amorphous InGaZnO4, In atom (with a share of the trapped electrons; neighbours O at 2.12, 2.23, 2.25, 2.29 and 2.40 Å; nearest metal Ga at 2.90 Å; 2.04 Å from the defect) at an O vacancy (charge 0; the missing O was bonded to 2 In, 1 Ga and 1 Zn; nearest metals Ga at 1.4 Å, In at 2.0 Å, Zn at 2.5 Å, In at 2.7 Å and Zn at 3.2 Å) | LAK on r2SCAN geometries (remark: such values missed their lab check, which had only other elements; a learned potential made the glass) | quadrupole coupling constant C_Q of ¹¹⁵In 139 MHz | η (EFG) 0.87